DFT results

With r2SCAN+rVV10 with HSE06 band edges, we obtain for the LaOBr(001) (matlockite structure)–TiN(001) interface an n-type SBH of 0.434 eV.